Crystal; Space group; Case; Theory; Remark; Result
nevskite (BiSe); -; biaxial ε∥ = +0.8%, (0001) plane; PBE+D3(BJ); -; "energy relative to the unstrained structure 0.802 meV per atom; half-trace of the in-plane stress tensor (compression negative) 0.608 GPa"
ferroelectric LiNbO3; R3c; -1% biaxial strain in the (10-10) plane; DFT-PBEsol; -; "energy relative to the unstrained structure 1.864 meV per atom; half-trace of the in-plane stress tensor (compression negative) -2.543 GPa"
hexagonal LiNa₃S₄; P6̄m2; uniaxially strained by -2% along [0001]; PET-MAD-S 1.6 (machine-learned potential); -; "energy relative to the unstrained structure 1.375 meV per atom; uniaxial stress (+ tensile, − compressive) -1.099 GPa"
ZrTi3O8; P-4m2; -1.5% uniaxial strain along [110]; GFN1-xTB (tight binding); -; "energy relative to the unstrained structure 1.136 meV per atom; uniaxial stress (+ tensile, − compressive) -2.230 GPa"
zinc-blende ZnO; -; biaxial ε∥ = +2%, (111) plane; PBEsol+D3(BJ); -; "energy relative to the unstrained structure 7.094 meV per atom; half-trace of the in-plane stress tensor (compression negative) 4.673 GPa"
rhombohedral HfCaAs₂; R3̄m; biaxial ε∥ = -1%, (0001) plane; MACE-MPA-0 (machine-learned potential); -; "energy relative to the unstrained structure 1.947 meV per atom; half-trace of the in-plane stress tensor (compression negative) -1.380 GPa"
In3Ga3P5As; P3m1; +3% shear strain between [1-100] and [0001]; DFT-PBE; -; "energy relative to the unstrained structure 2.093 meV per atom; shear stress τ 0.925 GPa"
monoclinic AlGa₃SbPAs₂; Pm; under biaxial strain of +1.5% in the (001) plane, other dimensions fixed; PET-MAD-S 1.6+D3(BJ) (machine-learned potential); -; "energy relative to the unstrained structure 5.068 meV per atom; half-trace of the in-plane stress tensor (compression negative) 2.271 GPa"
tetragonal Ni₅PtFe₂; P4/mmm; uniaxially strained by -0.5% along [001]; EAM (force field); -; "energy relative to the unstrained structure 0.073 meV per atom; uniaxial stress (+ tensile, − compressive) -0.400 GPa"
monoclinic NiPd₃Ge₂Si₂; Pm; uniaxially strained by -1.5% along [100]; MACE-MPA-0 (machine-learned potential); -; "energy relative to the unstrained structure 1.424 meV per atom; uniaxial stress (+ tensile, − compressive) -2.041 GPa"
ZrHfSe₄; -; 2D sheet, +1% in-plane biaxial strain; PET-MAD-S 1.6 (machine-learned potential); -; "energy relative to the unstrained structure 2.040 meV per atom; average in-plane stress (tensile positive) 0.773 N/m"
Ba2CaIrO6; Fm-3m; +2.4% uniaxial strain along [001], other dimensions held; PET-OMat-S (machine-learned potential); not the ground state; "energy relative to the unstrained structure 5.215 meV per atom; uniaxial stress (+ tensile, − compressive) 4.380 GPa"